Simulation summary

With transition-state theory on r²SCAN+rVV10, we obtain for the reaction N-H* + Ru(EtCp)2 → N-Ru(EtCp)* + EtCpH (first ligand exchange) on β-Si3N4(0001), surface coverage 6.0 NH2 nm⁻² and 6.0 NH nm⁻² (periodic surface cell, 1.50 nm²) (remark: this method missed its lab check on barriers) a log10 of the rate constant of crossing the barrier in s⁻¹ (from the adsorbed state, 100 °C) of -25.1, a log10 of the rate constant of crossing the barrier in s⁻¹ (from the adsorbed state, 200 °C) of -17.1, a log10 of the rate constant of crossing the barrier in s⁻¹ (from the adsorbed state, 300 °C) of -12.0 and a log10 of the rate constant of crossing the barrier in s⁻¹ (from the adsorbed state, 400 °C) of -8.3.
With transition-state theory on RPBE//r²SCAN+rVV10, we obtain for the reaction H* + H* → H2(g) (recombinative desorption; both atoms leave one Ge atom) with both atoms from the first of two neighbouring top atoms that aren't dimerised (GeH-H and GeH-H) on hydrogen-terminated Ge(001)-2×1 surface, in-plane strain +1.5% (positive = tensile) (periodic surface cell, 2.64 nm²) (remark: r2SCAN+rVV10 missed its lab check on barriers) a log10 of the rate constant of crossing the barrier in s⁻¹ (300 °C) of 0.5, a log10 of the rate constant of crossing the barrier in s⁻¹ (400 °C) of 2.5 and a log10 of the rate constant of crossing the barrier in s⁻¹ (500 °C) of 3.9.
Calculations on the reaction Bi (adatom) + As (top layer) → Bi (top layer) + As (adatom) (an adatom's exchange into the top layer) on clean GaAs (110) facet (periodic surface cell, 1.35 nm²) with transition-state theory on HSE06-D3(BJ)//r²SCAN+rVV10 (remark: not checked against measurements; a lower path may exist) yield a log10 of the rate constant of crossing the barrier in s⁻¹ (400 °C) of 0.6, a log10 of the rate constant of crossing the barrier in s⁻¹ (550 °C) of 2.8 and a log10 of the rate constant of crossing the barrier in s⁻¹ (700 °C) of 4.3.
With transition-state theory on r²SCAN+rVV10, we obtain for the reaction H2O(g) → OH* + H* (dissociative adsorption; OH goes to the Al rest atom and H to the Al adatom) at an adatom and the nearest rest atom (bare Al and bare Al) on clean AlN(0001)-(2×2) surface with Al adatoms (slab area 1.00 nm² per cell) (remark: this method missed its lab check on barriers) a log10 of the rate constant of crossing the barrier in s⁻¹ (from the adsorbed state, 1100 °C) of 12.5.
With transition-state theory on HSE06-D3(BJ)//r²SCAN+rVV10, we obtain for the reaction Si2H6(g) → SiH3* + SiH3* (dissociative adsorption; the two halves go to the two atoms of one dimer) at whichever two nearby dimer atoms give the lowest path (bare Si and bare Si) on clean Si(001)-2×1, strained by +1.5% in its plane (2.44 nm² cell) (remark: r2SCAN+rVV10 missed its lab check on barriers; a lower path may exist) a log10 of the rate constant of crossing the barrier in s⁻¹ (from the adsorbed state, 800 °C) of 9.7 and a log10 of the rate constant of crossing the barrier in s⁻¹ (from the adsorbed state, 1000 °C) of 10.2.
Calculations on the reaction SiCl3* + H* → SiCl2* + HCl(g) (elimination from an adsorbed fragment; the group's Cl leaves with the other site's H, and its Si atom bonds to that site) at the two atoms of one dimer (Ge-SiCl3 and Ge-H) on otherwise H-passivated Si(001)-2×1 surface (periodic surface cell, 2.36 nm²) with transition-state theory on ωB97M-V//r²SCAN+rVV10 (remark: not checked against measurements) yield a log10 of the rate constant of crossing the barrier in s⁻¹ (400 °C) of -9.3, a log10 of the rate constant of crossing the barrier in s⁻¹ (600 °C) of -3.9, a log10 of the rate constant of crossing the barrier in s⁻¹ (800 °C) of -0.5 and a log10 of the rate constant of crossing the barrier in s⁻¹ (1000 °C) of 1.8.
Calculations on the reaction Cl* + H* → HCl(g) (recombinative desorption) at the two atoms of one dimer (Si-Cl and Si-H) on Si(001) 2×1 surface, H-terminated away from the reaction site, with one Sb atom immediately beneath the site (periodic surface cell, 2.36 nm²) with transition-state theory on r²SCAN+rVV10 (remark: this method missed its lab check on barriers) yield a log10 of the rate constant of crossing the barrier in s⁻¹ (400 °C) of -0.9, a log10 of the rate constant of crossing the barrier in s⁻¹ (600 °C) of 2.4, a log10 of the rate constant of crossing the barrier in s⁻¹ (800 °C) of 4.6 and a log10 of the rate constant of crossing the barrier in s⁻¹ (1000 °C) of 6.0.
With transition-state theory on RPBE//r²SCAN+rVV10, we obtain for the etch step (*NH)SiF3 + HF(g) + H2O(g) → *NH2 + H2O(g) + SiF4(g) (HF breaking the last Si-N back bond, with H2O as the proton's relay) on OH-terminated SiO2(101) (α-cristobalite, single silanols, 4.9 OH nm⁻²) (supercell cross-section 1.63 nm²) (remark: r2SCAN+rVV10 missed its lab check on barriers; a lower path may exist) a log10 of the rate constant of crossing the barrier in s⁻¹ (from the adsorbed state, 25 °C) of -6.2, a log10 of the rate constant of crossing the barrier in s⁻¹ (from the adsorbed state, 250 °C) of 1.0 and a log10 of the rate constant of crossing the barrier in s⁻¹ (from the adsorbed state, 600 °C) of 4.9.
Calculations on the reaction Cl* + H* → HCl(g) (recombinative desorption) at the two atoms of one dimer (Ge-Cl and Ge-H) on otherwise uncovered Ge0.875Sn0.125(001)-2×1, commensurate with the germanium lattice at −1.9% strain (periodic surface cell, 2.56 nm²) with transition-state theory on HSE06-D3(BJ)//r²SCAN+rVV10 (remark: r2SCAN+rVV10 missed its lab check on barriers; one random arrangement of the alloy; the products lie above the transition state) yield a log10 of the rate constant of crossing the barrier in s⁻¹ (300 °C) of -0.6, a log10 of the rate constant of crossing the barrier in s⁻¹ (400 °C) of 1.4 and a log10 of the rate constant of crossing the barrier in s⁻¹ (500 °C) of 2.9.
Calculations on the reaction Zn (adatom) + Ga (top layer) → Zn (top layer) + Ga (adatom) (an adatom's exchange into the top layer) on clean GaP (110) facet (periodic surface cell, 1.25 nm²) with transition-state theory on r²SCAN+rVV10 (remark: not checked against measurements) yield a log10 of the rate constant of crossing the barrier in s⁻¹ (400 °C) of 2.9, a log10 of the rate constant of crossing the barrier in s⁻¹ (550 °C) of 4.7 and a log10 of the rate constant of crossing the barrier in s⁻¹ (700 °C) of 6.0.
Calculations on the reaction O-H* + Ta(NtBu)(NEt2)3 → O-Ta(NtBu)(NEt2)2* + HNEt2 (first ligand exchange) on hydroxylated hexagonal La2O3(0001) surface with 10.0 OH/nm² (periodic surface cell, 1.20 nm²) with transition-state theory on r²SCAN+rVV10 (remark: this method missed its lab check on barriers; crowded by its periodic images) yield a log10 of the rate constant of crossing the barrier in s⁻¹ (from the adsorbed state, 100 °C) of 9.5, a log10 of the rate constant of crossing the barrier in s⁻¹ (from the adsorbed state, 200 °C) of 10.2, a log10 of the rate constant of crossing the barrier in s⁻¹ (from the adsorbed state, 300 °C) of 10.6 and a log10 of the rate constant of crossing the barrier in s⁻¹ (from the adsorbed state, 400 °C) of 10.9.
Calculations on the reaction Si2H6(g) → SiH3* + SiH3* (dissociative adsorption) at the two atoms of one dimer (bare Si and bare Si) on hydrogen-covered Si(001)-(2×1) surface, apart from the reaction site, with one carbon atom in the nearest equivalent top-layer site that has no bond to the reaction site (periodic surface cell, 2.36 nm²) with transition-state theory on rev-vdW-DF2//r²SCAN+rVV10 (remark: r2SCAN+rVV10 missed its lab check on barriers) yield a log10 of the rate constant of crossing the barrier in s⁻¹ (from the adsorbed state, 800 °C) of 10.5 and a log10 of the rate constant of crossing the barrier in s⁻¹ (from the adsorbed state, 1000 °C) of 10.8.
Calculations on the reaction H* + H* → H2(g) (recombinative desorption) at two neighbouring top atoms (Ga-H and Ga-H) on H-covered GaN(0001), strained by +3.0% in its plane (θ_H = 0.75 ML, cell area 1.11 nm²) with transition-state theory on rev-vdW-DF2//r²SCAN+rVV10 (remark: r2SCAN+rVV10 missed its lab check on barriers) yield a log10 of the rate constant of crossing the barrier in s⁻¹ (700 °C) of 2.9, a log10 of the rate constant of crossing the barrier in s⁻¹ (900 °C) of 4.9 and a log10 of the rate constant of crossing the barrier in s⁻¹ (1100 °C) of 6.4.
Calculations on the reaction O-H* + O-HfCl3* → (O)2HfCl2* + HCl (later ligand exchange; following O-H* + HfCl4 → O-HfCl3* + HCl; the grafted Hf is bonded to one O and two OH of the surface) on hydroxylated alpha-Al2O3 (0001) surface with 15.3 bridging OH groups per square nanometre (periodic surface cell, 1.37 nm²) with transition-state theory on rev-vdW-DF2//r²SCAN+rVV10 (remark: r2SCAN+rVV10 missed its lab check on barriers; a lower path may exist; the products lie above the transition state) yield a log10 of the rate constant of crossing the barrier in s⁻¹ (100 °C) of -8.6, a log10 of the rate constant of crossing the barrier in s⁻¹ (200 °C) of -4.1, a log10 of the rate constant of crossing the barrier in s⁻¹ (300 °C) of -1.2 and a log10 of the rate constant of crossing the barrier in s⁻¹ (400 °C) of 0.9.
With transition-state theory on r²SCAN+rVV10, we obtain for the ligand transfer F* + Al(CH3)3 → CH3* + AlF(CH3)2, which hands CH3 to a top Al atom (originally bonded to 6 F) on α-AlF3(01-12) at its sixfold site (1.92 nm² cell) (remark: this method missed its lab check on barriers; a higher saddle may lie on the way; a lower path may exist; much of the barrier may be the way back from a partly reacted state; the products lie above the transition state; the saddle may be that of another motion) a log10 of the rate constant of crossing the barrier in s⁻¹ (from the adsorbed state, 150 °C) of -5.8, a log10 of the rate constant of crossing the barrier in s⁻¹ (from the adsorbed state, 250 °C) of -2.0 and a log10 of the rate constant of crossing the barrier in s⁻¹ (from the adsorbed state, 350 °C) of 0.6.
Calculations on the reaction Ge2H6(g) → GeH3* + GeH3* (dissociative adsorption; GeH3 goes to the Ge atom and GeH3 to the Si atom) at the two atoms of one dimer (bare Si and bare Ge) on Si0.75Ge0.25(001)-(2×1) with H background coverage around the reaction site, fully strained to Si (−1.0%) (periodic surface cell, 2.36 nm²) with transition-state theory on HSE06-D3(BJ)//r²SCAN+rVV10 (remark: r2SCAN+rVV10 missed its lab check on barriers; one random arrangement of the alloy) yield a log10 of the rate constant of crossing the barrier in s⁻¹ (from the adsorbed state, 800 °C) of 8.8 and a log10 of the rate constant of crossing the barrier in s⁻¹ (from the adsorbed state, 1000 °C) of 9.4.
With transition-state theory on rev-vdW-DF2//r²SCAN+rVV10, we obtain for the reaction O-H* + O-Hf(NEtMe)3* → (O)2Hf(NEtMe)2* + HNEtMe (later ligand exchange; following O-H* + Hf(NEtMe)4 → O-Hf(NEtMe)3* + HNEtMe; the grafted Hf is bonded to two O and one OH of the surface) on hydroxylated monoclinic HfO2(001), with 7.6 bridging OH per nm² (1.06 nm² cell) (remark: r2SCAN+rVV10 missed its lab check on barriers) a log10 of the rate constant of crossing the barrier in s⁻¹ (100 °C) of 8.4, a log10 of the rate constant of crossing the barrier in s⁻¹ (200 °C) of 9.4, a log10 of the rate constant of crossing the barrier in s⁻¹ (300 °C) of 10.0 and a log10 of the rate constant of crossing the barrier in s⁻¹ (400 °C) of 10.4.
Calculations on the etch step *ReBr + *Br → ReBr2(g) (the Re is an adatom, and takes Br from the terrace) on Re(0001) with its terrace covered by 1.0 Br per nm² (1.05 nm^2 surface supercell) with transition-state theory on r²SCAN+rVV10 (remark: not checked against measurements; a higher saddle may lie on the way; the products lie above the transition state) yield a log10 of the rate constant of crossing the barrier in s⁻¹ (25 °C) of -0.5, a log10 of the rate constant of crossing the barrier in s⁻¹ (250 °C) of 5.2 and a log10 of the rate constant of crossing the barrier in s⁻¹ (600 °C) of 8.2.
With transition-state theory on ωB97M-V//r²SCAN+rVV10, we obtain for the reaction O-Si(OEt)3* + H2O → O-Si(OH)(OEt)2* + EtOH (co-reactant's ligand exchange; following O-H* + Si(OEt)4 → O-Si(OEt)3* + EtOH; the grafted Si is bonded to one O of the surface) on non-crystalline InGaZnO4 with 6.9 surface OH per nm² (periodic surface cell, 1.16 nm²) (remark: r2SCAN+rVV10 missed its lab check on barriers; one patch of a glass that a learned potential made; the barrier may be largely the molecule's release from another site) a log10 of the rate constant of crossing the barrier in s⁻¹ (from the adsorbed state, 400 °C) of 1.5.
With transition-state theory on HSE06-D3(BJ)//r²SCAN+rVV10, we obtain for the reaction CH3* + H* → CH4(g) (recombinative desorption) at two bonded surface atoms (Sc-CH3 and N-H) on otherwise clean GaN(10-10) (1.32 nm² cell) (remark: r2SCAN+rVV10 missed its lab check on barriers) a log10 of the rate constant of crossing the barrier in s⁻¹ (700 °C) of 7.1, a log10 of the rate constant of crossing the barrier in s⁻¹ (900 °C) of 7.9 and a log10 of the rate constant of crossing the barrier in s⁻¹ (1100 °C) of 8.6.
With transition-state theory on RPBE//r²SCAN+rVV10, we obtain for the etch step *NbOF + *F → NbOF2(g) (the Nb is an adatom, and takes F from the terrace) on Nb(110) with its terrace covered by 3.3 F per nm² (1.23 nm^2 surface supercell) (remark: not checked against measurements; a higher saddle may lie on the way; its electronic state is in doubt; the products lie above the transition state) a log10 of the rate constant of crossing the barrier in s⁻¹ (25 °C) of 6.9, a log10 of the rate constant of crossing the barrier in s⁻¹ (250 °C) of 9.7 and a log10 of the rate constant of crossing the barrier in s⁻¹ (600 °C) of 11.1.
With transition-state theory on RPBE//r²SCAN+rVV10, we obtain for the reaction Cl(g) + H* → HCl(g) (abstraction by a radical) at a surface Si atom at a step's edge on stepped H-covered Si(001)-(2×1) with SB steps of the nonrebonded type (periodic surface cell, 4.73 nm²) (remark: r2SCAN+rVV10 missed its lab check on barriers; a barrierless path may exist; an electron probably moves on adsorption; other bonds change too; the surface has already gained unpaired spins) a log10 of the rate constant of crossing the barrier in s⁻¹ (from the adsorbed state, 400 °C) of 7.6, a log10 of the rate constant of crossing the barrier in s⁻¹ (from the adsorbed state, 600 °C) of 9.1, a log10 of the rate constant of crossing the barrier in s⁻¹ (from the adsorbed state, 800 °C) of 10.1 and a log10 of the rate constant of crossing the barrier in s⁻¹ (from the adsorbed state, 1000 °C) of 10.7.
With transition-state theory on rev-vdW-DF2//r²SCAN+rVV10, we obtain for the reaction Zn(C2H5)2(g) → ZnC2H5* + C2H5* (dissociative adsorption; ZnC2H5 goes to the P atom and C2H5 to the In atom) at two bonded surface atoms (bare In and bare P) on clean InP (111)A substrate with the (2×2) surface structure (periodic surface cell, 1.80 nm²) (remark: r2SCAN+rVV10 missed its lab check on barriers) a log10 of the rate constant of crossing the barrier in s⁻¹ (from the adsorbed state, 400 °C) of 10.7, a log10 of the rate constant of crossing the barrier in s⁻¹ (from the adsorbed state, 550 °C) of 11.0 and a log10 of the rate constant of crossing the barrier in s⁻¹ (from the adsorbed state, 700 °C) of 11.2.
With transition-state theory on rev-vdW-DF2//r²SCAN+rVV10, we obtain for the reaction N-H* + N-TiCl3* → (N)2TiCl2* + HCl (later ligand exchange; following N-H* + TiCl4 → N-TiCl3* + HCl; the grafted Ti is bonded to one N and two NH of the surface) on TiN(111), with a full layer of NH in the places of the next N (periodic surface cell, 0.93 nm²) (remark: r2SCAN+rVV10 missed its lab check on barriers; the products lie above the transition state) a log10 of the rate constant of crossing the barrier in s⁻¹ (from an intermediate, 100 °C) of 6.7, a log10 of the rate constant of crossing the barrier in s⁻¹ (from an intermediate, 200 °C) of 8.0, a log10 of the rate constant of crossing the barrier in s⁻¹ (from an intermediate, 300 °C) of 8.8 and a log10 of the rate constant of crossing the barrier in s⁻¹ (from an intermediate, 400 °C) of 9.4.